Computed values

According to DFT-PBEsol, MoWGe2Si2 [C2/m] (pressure: 2.5 GPa) has a volume per atom of 14.0 Å^3/atom.
At the DFT-PBEsol level, Sn3Ge12Si [R3m] (ε_biax = +0.8% in the (0001) plane) shows a volume per atom of 25.1 Å^3/atom.